Simulation summary

With rev-vdW-DF2, we obtain for Mo(cyclo[CCHCHCHCH])Cp adsorbed on Mo(110) a shortest Mo_ads–Mo_surf distance of 2.58 Å, a minimum bond length from adsorbed-species carbon to surface molybdenum of 2.13 Å, a maximum Mo–C bond distance in the adsorbate of 2.37 Å and a d_max(C-C) within the adsorbate of 1.48 Å.